First-principles data

InLiPtSc (space group F-43m)
functional: r²SCAN
wavelength (dip in reflectance): 490 nm
reflectance (dip in reflectance): 43 %

Ba2InRh4Sb3 (space group P-4m2)
functional: r²SCAN
quadrupole coupling size (In): 38.0 MHz
highest NQR line (In): 6.33 MHz